Calculated properties

With DD-PBE0 on HSE06 geometries, we obtain for Ca on Al's site next to Ti on Al's site in wurtzite AlN (P63mc) (charge -1, spin 1/2, about Cs symmetry, nucleus: Al with 4 N at 1.83 to 1.90 Å, 3.1 Å from the atom with the most spin, mean of 2 alike) an aluminum-27 nuclear quadrupole coupling eQV_zz/h of -4.51 MHz and a Voronoi spin population of the atom of 0.004 electrons.
With PBEsol on HSE06 geometries, we obtain for a fluorine atom occupying an oxygen lattice site paired with hydrogen in an interstitial position in θ-Al2O3 (C2/m) (charge -1, spin 1/2, on the O site with 3 Al at a mean 1.83 Å, about C1 symmetry, nucleus: Al with 3 O at 1.76 to 1.80 Å and 1 F at 1.93 Å, with the most spin) (remark: this charge is never the stable one) an aluminum-27 nuclear quadrupole coupling eQV_zz/h of 10.8 MHz and a Voronoi spin population of the atom of 0.281 electrons.